Computed values

Mo(110) (clean surface), surface Mo atom (bonded to 10 Mo, and to Cl of the adsorbate; level with the adsorbate-free surface's top heavy atom; one of 7 alike) beside reacted Si2Cl6 (split into 2 × ClSi (on Mo) and 4 × Cl (on Mo)), coverage 0.89 per nm² by r2SCAN+rVV10 (remark: other products may be lower) => smallest bond length d(Mo–Mo) 2.64 Å, maximum Mo–Mo bond length 3.17 Å, distance from surface Mo to the bonded Cl atom of the adsorbate 2.57 Å